Simulation summary

| Crystal | Space group | System | Method | Result |
|---|---|---|---|---|
| ordered Hf₀.₇₅Ti₀.₂₅RhBi | No. 215 | - | DD-r2SCANH | calculated minimum direct energy gap 1.118 eV |
| Hf₅ZrAuSn | No. 25 | - | PBEsol | enthalpy of formation -0.33 eV atom⁻¹ |
| PbSnSSe | No. 166 | (0001) plane strained biaxially by -3% | r2SCAN | lattice strain perpendicular to the (0001) planes 3.061 % |
| SrPdNi4 | P-6m2 | - | optB88-vdW | net spin moment 0.31 μB per atom |